Computed values

Pt3AgZn4 [I4/mmm]
functional: DFT (r2SCAN)
ρ$_{calc}$: 13.76 g/cm³
ΔE vs. competing phases: 25 meV atom⁻¹
cohesive energy: 3.71 eV per atom
DOS at E$_{F}$: 0.20 per eV per atom